Computed values

compound, space group, functional, resistivity rise at 300 K [% per K], resistivity at 77 K [μΩ cm], resistivity of 8nm wire along best of three axes at 300 K [μΩ cm], current weighted mean free path at 300 K [nm], Drude lifetime at 300 K [fs], electronic thermal conductivity by Wiedemann Franz at 300 K [W/(m K)]
half-Heusler MgPtSb, F-43m, PBEsol with spin–orbit coupling, 0.35, 2.4, 25, 10, 12, 57
Sc6Te2S, "C2/m, no. 12", r2SCAN, 0.37, 13, 67, 3.4, 11, 8.5
Ga2Ti5N3, "R-3m, no. 166", r2SCAN, 0.45, 4.3, 69, 3.6, 9.9, 13
3R-calcium digermanide, "R-3m, no. 166", r2SCAN, 0.36, 8.3, 90, 16, 27, 14
Sc2MgGe2, "P4/mbm, no. 127", r2SCAN, 0.38, 3.6, 37, 10, 21, 24
ZrTi2Ni9, R-3m, r2SCAN, 0.39, 2.4, 59, 37, 55, 33
RhCu8, "I4/mmm, no. 139", r2SCAN, 0.36, 0.68, 11, 21, 31, 160
Sc2Rh4InGa, "P4/mmm, no. 123", r2SCAN, 0.37, 1.3, 39, 41, 59, 80
La3Mg2Ag3In, "Amm2, no. 38", r2SCAN, 0.34, 19, 60, 2.3, 6.2, 8.4
Zr5Al2C3, "R-3m, no. 166", r2SCAN, 0.38, 4.7, 32, 7.9, 13, 25
Sc2MgIr4In, "P4/mmm, no. 123", r2SCAN, 0.36, 0.94, 14, 26, 30, 130
Ta5Mo4Mn, "P4/mmm, no. 123", PBEsol with spin–orbit coupling, 0.37, 0.69, 14, 16, 20, 130
Y2MgCu2, "P4/mbm, no. 127", r2SCAN, 0.35, 8.7, 55, 3.1, 6.4, 16
LaHf2Ir2, "I4/mmm, no. 139", PBEsol with spin–orbit coupling, 0.35, 10, 57, 3.3, 8.3, 15
YNiAl4Ge2, "R-3m, no. 166", r2SCAN, 0.40, 1.4, 35, 24, 27, 48
RhSn, "P2_13, no. 198", PBEsol with spin–orbit coupling, 0.36, 8.5, 110, 12, 31, 15
BaAl2Ge2, "I4/mmm, no. 139", r2SCAN, 0.36, 15, 140, 7.7, 13, 8.7
Cu15Si4-type Li15Ge4, -, r2SCAN, 0.41, 15, 200, 3.7, 11, 4.9
TaMo3, "Immm, no. 71", r2SCAN, 0.38, 0.53, 14, 20, 20, 160
ErGa3, "Pm-3m, no. 221", r2SCAN, 0.35, 2.8, 27, 7.1, 6.2, 51
TaW3, "Immm, no. 71", r2SCAN, 0.37, 0.58, 17, 28, 27, 170
ZrTaC2, "R-3m, no. 166", r2SCAN, 0.45, 1.9, 31, 6.2, 7.2, 42
PtIn2, "Fm-3m, no. 225", r2SCAN, 0.35, 1.2, 17, 17, 13, 130
TiAl2, I41/amd, r2SCAN, 0.41, 1.3, 32, 13, 25, 43
Ta4CoP, "P4/mcc, no. 124", PBEsol with spin–orbit coupling, 0.37, 23, 170, 3.7, 14, 4.9
Ti7TaN8, "Fm-3m, no. 225", PBEsol with spin–orbit coupling, 0.42, 1.5, 22, 3.5, 4.6, 41
SrIr2In2, I4/mmm, r2SCAN, 0.34, 3.6, 31, 11, 14, 42
NiIr8, "I4/mmm, no. 139", PBEsol with spin–orbit coupling, 0.36, 2.8, 26, 4.2, 9.3, 39
ε-ditungsten carbide, -, r2SCAN, 0.38, 8.0, 56, 2.4, 4.1, 16
epsilon-NiIn, -, r2SCAN, 0.36, 1.3, 8.4, 17, 22, 89
BaRh2P2, "I4/mmm, no. 139", r2SCAN, 0.37, 5.3, 42, 4.2, 7.5, 20
SrPdSi, P213, r2SCAN, 0.37, 4.5, 68, 15, 26, 25